Computed values

Task: estimate the HISS result for Ba2Ag3GaAl4 (P-4m2).
Answer: bulk modulus 54 GPa